First-principles data

Calculations on the (11-20) surface of Pt2Zn4AlSi (P-6m2) (4.2 Å film) with EV93 yield a work function of 4.0 eV.
Calculations on a rhodium atom occupying a zirconium lattice site in cubic barium zirconium oxide (1 in 7) with PBEsol yield a net spin moment of the cell of 0.999 μB and a largest spin moment on one atom of 0.581 μB.
With MACE-MPA-0 (machine-learned potential), we obtain for an Al5CuCo(11-20) slab (R3m) (5.6 Å film) a surface energy of 1.2 J/m2.
With r2SCAN+D3(BJ), we obtain for a ZnPdF6(11-20) slab (R-3) (7.5 Å film) a surface energy of 0.9 J/m2.